| Formula | Space group | Method | Result |
|---|---|---|---|
| Tc<sub>2</sub>Ba<sub>3</sub>NaO<sub>9</sub> | P-3m1 | HSE06 | maximum magnitude of the atomic-sphere moment μ(Tc) 0.85 μ_B; maximum magnitude of the atomic-sphere moment μ(O) 0.13 μ_B |
| In<sub>5</sub>ZnMg<sub>6</sub> | P2/m | r2SCAN | shortest Mg–Zn distance 3.04 angstrom; shortest Mg–In distance 3.07 angstrom |
| UBaCl<sub>6</sub> | R-3 | r2SCAN+U | formation enthalpy -2.38 eV atom⁻¹ |
| Ca8Ag2Al | C2/m | r2SCAN | unscreened Drude ħω_p 2.46 eV; lowest bare plasma energy over all polarisations 2.22 eV; lowest bulk plasmon energy 9.87 eV; localized surface plasmon resonance quality factor −ε<sub>1</sub>/ε<sub>2</sub> at 633 nm 1.0; solar-weighted absorptance of an optically thick sample 31 %; visible light transmittance of a 10 nm film 47 % |